Simulation summary

Within PET-OMat-S (machine-learned potential), Rb6PAs [P-6m2] (remark: without LO-TO splitting) is found to have an ω_max(Γ) of 129 cm⁻¹.
KNa2LiO2 [I4mm] was studied in GGA-PBEsol (remark: without LO-TO splitting), where its ω_max(Γ) equals 854 cm⁻¹.